First-principles data

Within r²SCAN + spin-orbit coupling, electrons in YAuO2 (R-3m) is found to have a S (900 K, doping 1e+18 cm⁻³) of -652 μV/K, a S (900 K, doping 1e+19 cm⁻³) of -454 μV/K, a S (900 K, doping 1e+20 cm⁻³) of -260 μV/K and a S (900 K, doping 1e+21 cm⁻³) of -104 μV/K.
Valence-band holes in Ca1 Mo2 O7 (P2₁) was studied in HSE06 + spin-orbit coupling (remark: The holes are so heavy that they may hop rather than move in bands, which the calculation assumes), where its S (900 K, doping 1e+18 cm⁻³) equals 899 μV/K, its S (900 K, doping 1e+19 cm⁻³) equals 701 μV/K, its S (900 K, doping 1e+20 cm⁻³) equals 503 μV/K and its S (900 K, doping 1e+21 cm⁻³) equals 305 μV/K.
Within r²SCAN + spin-orbit coupling, free carriers (electrons) in O6 Sr1 V2 (P3̄1m) is found to have a S (900 K, doping 1e+18 cm⁻³) of -794 μV/K, a S (900 K, doping 1e+19 cm⁻³) of -596 μV/K, a S (900 K, doping 1e+20 cm⁻³) of -398 μV/K and a S (900 K, doping 1e+21 cm⁻³) of -199 μV/K.
Within r²SCAN + spin-orbit coupling, electrons in ZnIn4P4S (R3m) is found to have a S (900 K, doping 1e+18 cm⁻³) of -364 μV/K, a S (900 K, doping 1e+19 cm⁻³) of -183 μV/K and a S (900 K, doping 1e+20 cm⁻³) of -74 μV/K.
Valence-band holes in F2 O1 Pb2 (P4₂/nmc) was studied in HSE06 + spin-orbit coupling, where its S (900 K, doping 1e+18 cm⁻³) equals 828 μV/K, its S (900 K, doping 1e+19 cm⁻³) equals 630 μV/K, its S (900 K, doping 1e+20 cm⁻³) equals 432 μV/K and its S (900 K, doping 1e+21 cm⁻³) equals 234 μV/K.
Valence-band holes in cubic BaCl₂ (Fm3̄m) was studied in r²SCAN + spin-orbit coupling, where its S (900 K, doping 1e+18 cm⁻³) equals 891 μV/K, its S (900 K, doping 1e+19 cm⁻³) equals 693 μV/K, its S (900 K, doping 1e+20 cm⁻³) equals 495 μV/K and its S (900 K, doping 1e+21 cm⁻³) equals 299 μV/K.
Within r²SCAN + spin-orbit coupling, electrons in CdSbP (C2) (remark: The undoped crystal's own electrons and holes change the coefficient by 10 μV/K or more up to 10¹⁸ per cm³ at 600 K and up to 10¹⁹ at 900 K, and the second set's often at heavier doping and lower temperature too. Those values hang on the gap, and on giving electrons and holes the same relaxation time. r2SCAN usually makes a gap too narrow. HSE06 gives these bands a gap of 0.69 eV) is found to have a S (900 K, doping 1e+18 cm⁻³) of -66 μV/K, a S (900 K, doping 1e+19 cm⁻³) of -273 μV/K and a S (900 K, doping 1e+20 cm⁻³) of -160 μV/K.
Electrons in KMgCl3 (P4/mbm) was studied in HSE06 + spin-orbit coupling, where its S (900 K, doping 1e+18 cm⁻³) equals -518 μV/K, its S (900 K, doping 1e+19 cm⁻³) equals -322 μV/K and its S (900 K, doping 1e+20 cm⁻³) equals -144 μV/K.
Free carriers (electrons) in O6 Sn2 Zr1 (P3̄1m) was studied in r²SCAN + spin-orbit coupling, where its S (900 K, doping 1e+18 cm⁻³) equals -609 μV/K, its S (900 K, doping 1e+19 cm⁻³) equals -415 μV/K, its S (900 K, doping 1e+20 cm⁻³) equals -253 μV/K and its S (900 K, doping 1e+21 cm⁻³) equals -161 μV/K.
Within r²SCAN + spin-orbit coupling, electrons in K2PbCr2O8 (R-3m) is found to have a S (900 K, doping 1e+18 cm⁻³) of -719 μV/K, a S (900 K, doping 1e+19 cm⁻³) of -521 μV/K, a S (900 K, doping 1e+20 cm⁻³) of -323 μV/K and a S (900 K, doping 1e+21 cm⁻³) of -136 μV/K.
Within r²SCAN + spin-orbit coupling, valence-band holes in δ-K₃AlF₆ (remark: The holes are so heavy that they may hop rather than move in bands, which the calculation assumes) is found to have a S (900 K, doping 1e+18 cm⁻³) of 909 μV/K, a S (900 K, doping 1e+19 cm⁻³) of 710 μV/K, a S (900 K, doping 1e+20 cm⁻³) of 512 μV/K and a S (900 K, doping 1e+21 cm⁻³) of 312 μV/K.
Within r²SCAN + spin-orbit coupling, free carriers (electrons) in Al2 Si1 Te1 (I4̄2d) is found to have a S (900 K, doping 1e+18 cm⁻³) of -634 μV/K, a S (900 K, doping 1e+19 cm⁻³) of -444 μV/K, a S (900 K, doping 1e+20 cm⁻³) of -252 μV/K and a S (900 K, doping 1e+21 cm⁻³) of -101 μV/K.